We ran HISS on N occupying the oxygen site in amorphous 2:1:2 In-Ga-Zn oxide (O site, originally CN = 3 with r(O–Ga) = 1.82, 1.85 Å and r(O–Zn) = 1.98 Å, E_C − E_F = 0, w.r.t. ½N2 and ½O2) (remark: a learned potential made the glass; not checked against measurements, and a related check on crystals missed; a single hole may be bound too weakly; one site in one model) and found that its energy required to form the defect in charge state 0 is 4.68 eV.
When CoH(PF3)3 adsorbed on the Co/Si termination of CoSi(100) is calculated with rev-vdW-DF2 (remark: this method missed its lab check), the ΔE_f [Co(s), HF(g), PH3(g), H2(g) reference] is -7.73 eV.
When the ruthenium complex Ru(cyclo-CH2CHCHCHCHCH)(CO)3 adsorbed on the (0001) face of Ru is calculated with rev-vdW-DF2 (remark: this method missed its lab check; some starts fell apart, so it may be short-lived), the ΔE_f [Ru(s), CH4(g), H2O(g), H2(g) reference] is 8.57 eV.
When Me-amd adsorbed on Si-terminated CoSi2(111) (Me-amd: N,N'-dimethylacetamidinate) is calculated with RPBE//rev-vdW-DF2 (remark: the same calculation in rev-vdW-DF2 missed its lab check), the ΔE_form with CH4, NH3 and H2 gases as the energy reference is 5.01 eV.